Computed values

* W diffusion in the Rh bulk: DFT-PBEsol (remark: the same calculation in r2SCAN missed its lab check) energy of substitutional W relative to the lowest-energy W configuration there 0.00 eV, relative energy of the substitutional W–vacancy pair on Rh sites, referenced to the most stable W state there 1.96 eV